DFT results

According to r2SCAN+rVV10, the reaction O-Zr(NMe2)3* + N2H4 → O-Zr(NMe2)2(NHNH2)* + HNMe2 (co-reactant's ligand exchange; following O-H* + Zr(NMe2)4 → O-Zr(NMe2)3* + HNMe2; the grafted Zr is bonded to one O and one OH of the surface) on α-cristobalite SiO2(101) with 4.9 single silanols per nm² (1.63 nm² cell) (remark: not checked against measurements; the starting surface has a lower form) has an initial-state adsorption energy ΔE_ads (negative if energetically favourable) of -0.98 eV and an E(separated products) − E(separated reactants) at the best site found of -0.45 eV.
At the RPBE//r2SCAN+rVV10 level, the reaction C2H2(g) → C2H2* (addition to dangling bonds; one C atom bonds to each site) at two neighbouring rebonded atoms at a step's foot (bare Si and bare Si) on clean Si(001)-2×1 with rebonded SB steps (4.73 nm² cell) (remark: not checked against measurements; a structure isn't fully relaxed; its electronic state is in doubt; the steps were kept buckled, though a level form with spins is lower in some methods; the surface has already gained unpaired spins) shows a binding energy before reaction (negative if bound) of -2.39 eV.